We ran PET-OMat-S (machine-learned potential) on K4SrSe2I2 (space group P4/mmm) and found that its stiffness matrix element C44 is 3.17 GPa and its isotropic Poisson ratio (VRH) is 0.401.
We ran PET-OMat-S (machine-learned potential) on trigonal Be₃Cd₃S₅Te (space group P3m1) and found that its stiffness matrix element C44 is 14.66 GPa, its isotropic Poisson ratio (VRH) is 0.358, its longitudinal sound velocity vl (polycrystalline) is 4.370 km s⁻¹, its aggregate shear-wave velocity VS is 2.052 km s⁻¹ and its Debye temperature ΘD from the average sound velocity is 248.2 K.
We ran SevenNet-l3i5 (machine-learned potential) on tetragonal O₆RuSr₂Zr (space group P4/mmm) and found that its stiffness matrix element C44 is 60.47 GPa, its isotropic Poisson ratio (VRH) is 0.301, its longitudinal sound velocity vl (polycrystalline) is 6.899 km s⁻¹, its aggregate shear-wave velocity VS is 3.683 km s⁻¹ and its Debye temperature ΘD from the average sound velocity is 512.6 K.
We ran PET-OMat-S (machine-learned potential) on rhombohedral ordered MnS₀.₅Te₀.₅ (space group R-3m) (remark: not the ground state) and found that its stiffness matrix element C44 is 38.92 GPa, its isotropic Poisson ratio (VRH) is 0.228, its longitudinal sound velocity vl (polycrystalline) is 4.041 km s⁻¹, its aggregate shear-wave velocity VS is 2.399 km s⁻¹ and its Debye temperature ΘD from the average sound velocity is 296.0 K.